* MoO2Br* dissociation to MoO2* + Br* over the hexagonal MoSi2(10-11) surface with Si termination: harmonic transition-state theory on r2SCAN+rVV10//rev-vdW-DF2 (remark: the same calculation in rev-vdW-DF2 missed its lab check on barriers) log10 kf(200 °C) in s⁻¹ 5.5, log10 kf(300 °C) in s⁻¹ 6.7, log10 kf(400 °C) in s⁻¹ 7.5
* the reaction CH3CH* + O* → CH3C* + OH* on Rh(111): harmonic transition-state theory on rev-vdW-DF2 (remark: this method missed its lab check on barriers; only an estimate, as no saddle converged) log₁₀(k1/s⁻¹), forward step, per site with θ = 1 for each adsorbed reactant, T = 200 °C 6.0, log₁₀(k1/s⁻¹), forward step, per site with θ = 1 for each adsorbed reactant, T = 300 °C 7.3, log₁₀(k1/s⁻¹), forward step, per site with θ = 1 for each adsorbed reactant, T = 400 °C 8.2, log10 of the site-normalized backward rate constant in s⁻¹ at unit coverages, 300 °C 2.8
* BH2N(C(CH3)(NCH3))(CH3)* → BHN(C(CH3)(NCH3))(CH3)* + H* on the Ni(111) surface: harmonic transition-state theory on RPBE//rev-vdW-DF2 log10 kf(200 °C) in s⁻¹ 13.0, log10 kf(300 °C) in s⁻¹ 13.1, log10 kf(400 °C) in s⁻¹ 13.1, log10 of the site-normalized backward rate constant in s⁻¹ at unit coverages, 300 °C 8.7, log10 of the probability of reaction per surface impingement from the gas at 300 °C -2.5
* surface reaction CHCCHCHCC* + O* ⟶ CCCHCHCC* + OH* on the Mo(111) slab: harmonic transition-state theory on rev-vdW-DF2 (remark: this method missed its lab check on barriers) log₁₀(k1/s⁻¹), forward step, per site with θ = 1 for each adsorbed reactant, T = 200 °C 0.3, log₁₀(k1/s⁻¹), forward step, per site with θ = 1 for each adsorbed reactant, T = 300 °C 2.5, log₁₀(k1/s⁻¹), forward step, per site with θ = 1 for each adsorbed reactant, T = 400 °C 4.1, log10 of the site-normalized backward rate constant in s⁻¹ at unit coverages, 300 °C 5.6
* SiH4* → SiH3* + H* on Ru(0001) precovered with 11.8 Si/nm², 1.02 nm² cell: harmonic transition-state theory on r2SCAN+rVV10//rev-vdW-DF2 (remark: the same calculation in rev-vdW-DF2 missed its lab check on clean surfaces' barriers; an adsorbed state may be short-lived; the layer has a lower arrangement that the search missed) log10 kf(200 °C) in s⁻¹ 10.5, log10 kf(300 °C) in s⁻¹ 10.6, log10 kf(400 °C) in s⁻¹ 10.8
* the reaction H2* → 2 H* on Al/Sc-terminated Al3Sc(111): harmonic transition-state theory on rev-vdW-DF2 (remark: this method missed its lab check on barriers; DFT didn't follow the whole path) log10 kf(200 °C) in s⁻¹ 8.2, log10 kf(300 °C) in s⁻¹ 8.9, log10 kf(400 °C) in s⁻¹ 9.3, log10 of the site-normalized backward rate constant in s⁻¹ at unit coverages, 300 °C 4.3, log10 of the probability of reaction per surface impingement from the gas at 300 °C -3.2
* carbon-depositing step CNH* → NH* + C* on the (111) face of copper: harmonic transition-state theory on r2SCAN+rVV10//rev-vdW-DF2 (remark: the same calculation in rev-vdW-DF2 missed its lab check on barriers) log10 kf(200 °C) in s⁻¹ -15.1, log10 kf(300 °C) in s⁻¹ -10.5, log10 kf(400 °C) in s⁻¹ -7.3, log10 of the site-normalized backward rate constant in s⁻¹ at unit coverages, 300 °C 5.8
* surface reaction Ir(C2H4)2_ads → Ir(C2H4)_ads + C2H4_ads over Ir(211): harmonic transition-state theory on optB88-vdW//rev-vdW-DF2 (remark: the same calculation in rev-vdW-DF2 missed its lab check on barriers) log10 kf(200 °C) in s⁻¹ 11.0, log10 kf(300 °C) in s⁻¹ 11.3, log10 kf(400 °C) in s⁻¹ 11.5, log10 of the site-normalized backward rate constant in s⁻¹ at unit coverages, 300 °C 4.3